Simulation summary

compound  space group  method  formation energy [eV per atom]  measured
CoInTiS3  P21/m  r2SCAN+rVV10  -0.95  -
Nb2P5  Pnma  r2SCAN  -0.64  -
Nb₂SbO₇F  Cmmm, orthorhombic  r2SCAN  -2.52  -
La₂MgO₄  I4/mmm, tetragonal  r2SCAN  -3.44  -
ZnFeSnO₄  Imma, orthorhombic  r2SCAN+U  -1.74  -
zinc orthoarsenite  Pbam, orthorhombic  r2SCAN  -1.52  -
FeTe₆O₁₃  P1̄, triclinic  r2SCAN+U  -1.21  -
Ba(OH)₂·H₂O  Pmc2₁, orthorhombic  r2SCAN+rVV10  -1.66  Ba(OH)2(H2O) (phase not stated): formation enthalpy -299 kcal/mol (298 K)
KZn₂(BO₃)Cl₂  R32, rhombohedral  r2SCAN  -2.04  -
NiV3S6  P-1  r2SCAN  -1.01  -
CsCaPS₄  P2₁/m, monoclinic  r2SCAN+rVV10  -1.37  -
Cs₂CaH₄  I4/mmm, tetragonal  r2SCAN  -0.45  -